Within HSE06, As substituting for P in a sheet of RhPCl2 (1 in 9) (remark: doubtful) is found to have an ionization potential (IP) of 7.74 eV.
Within HSE06, the (110) surface of MnCu3Al4 (P4/mmm) (6.2 Å film) is found to have a computed band gap of 0.00 eV.
A (10-10) slab of In3RuY2 (P63/mmc) (15.0 Å slab) was studied in PBEsol, where its electronic density of states near the Fermi level (within about 0.2 eV) equals 0.731 states/eV per atom.
Within r2SCAN+D4, a (11-20) slab of Cd3MgSeTe3 (P3m1) (11.3 Å slab) is found to have a computed band gap of 1.93 eV.